[r2SCAN+rVV10] bare cubic TaN(100), distorted, C atom (bonded to 3 H and Ga, and to Ta of the surface; one of 2 alike) of intact adsorbed GaMe3, coverage 0.65 per nm² (remark: the thin slab distorts; the surface is metastable, as it has a lower form): shortest C–H bond length = 1.09 angstrom, longest C–H bond = 1.10 angstrom, C-Ga bond distance = 2.04 angstrom, C–Ta(surf) bond length = 2.61 angstrom, vertical distance above the highest heavy atom of the adsorbate-free surface = 1.9 angstrom
[r2SCAN+rVV10] bare Co(0001), C atom (in C5H16NSi2; bonded to 3 H and Si; one of 5 alike) of reacted SiMe3(NHSiMe3) (split into C5H16NSi2 (on Co) and CH3 (on Co)), coverage 0.68 per nm² (remark: other products may be lower): shortest C–H bond length = 1.09 angstrom, longest C–H bond = 1.10 angstrom, C-Si bond distance = 1.89 angstrom, vertical distance above the highest heavy atom of the adsorbate-free surface = 3.3 angstrom
[r2SCAN+rVV10] bare NiSi(010), in the setting Pnma, whose b is the shortest axis, C atom (in C6H18N3Sn; bonded to 3 H and N; one of 6 alike) of reacted Sn(NMe2)4 (split into C6H18N3Sn (on Ni and Si) and C2H6N (on Si)), coverage 0.44 per nm² (remark: the thin slab distorts; the surface is metastable, as it has a lower form; other products may be lower): shortest C–H bond length = 1.09 angstrom, longest C–H bond = 1.10 angstrom, C-N bond distance = 1.49 angstrom, vertical distance above the highest heavy atom of the adsorbate-free surface = 2.7 angstrom
[r2SCAN+rVV10] bare Al(111), C atom (in C4H10Ga; bonded to 2 H, C and Ga; one of 2 alike) of reacted GaEt3 (split into C4H10Ga (on Al) and C2H5 (on Al)), coverage 0.91 per nm² (remark: other products may be lower): shortest C–H bond length = 1.09 angstrom, longest C–H bond = 1.10 angstrom, d_C-C = 1.53 angstrom, C-Ga bond distance = 2.00 angstrom, vertical distance above the highest heavy atom of the adsorbate-free surface = 3.5 angstrom
[r2SCAN+rVV10] bare (110)-oriented molybdenum surface, C atom (bonded to 3 H and N; one of 6 alike) of intact adsorbed Al(NMe2)3, surface coverage 0.89 nm⁻²: shortest C–H bond length = 1.09 angstrom, longest C–H bond = 1.10 angstrom, C-N bond distance = 1.47 angstrom, vertical distance above the highest heavy atom of the adsorbate-free surface = 3.1 angstrom
[r2SCAN+rVV10] hydroxylated α-Al₂O₃(0001) slab carrying 15.3 bridging OH groups per square nanometer of surface, C atom (in a molecule with no bond to the surface; bonded to 3 H and O) of intact adsorbed SiMe3(OMe), surface coverage 0.73 nm⁻²: shortest C–H bond length = 1.09 angstrom, longest C–H bond = 1.10 angstrom, C-O bond distance = 1.43 angstrom, vertical distance above the highest heavy atom of the adsorbate-free surface = 2.9 angstrom
[r2SCAN+rVV10] TiN(111), with a full layer of NH in the places of the next N, C atom (in C2H6Al; bonded to 3 H and Al; one of 2 alike) of the adsorbed product of the step N-H* + AlMe3 → N-AlMe2* + CH4, coverage 1.08 per nm² (remark: an idealized termination; the product may have lower forms): shortest C–H bond length = 1.09 angstrom, longest C–H bond = 1.10 angstrom, C-Al bond distance = 2.01 angstrom, vertical distance above the highest heavy atom of the adsorbate-free surface = 2.7 angstrom
[r2SCAN+rVV10] pristine monoclinic ZrO₂(1̄11), C atom (bonded to 2 H, C and Al; C-C 1.54 Å, C-Al 2.00 Å) of intact adsorbed AlEt3, surface coverage 0.75 nm⁻²: shortest C–H bond length = 1.10 angstrom, longest C–H bond = 1.11 angstrom, vertical distance above the highest heavy atom of the adsorbate-free surface = 2.0 angstrom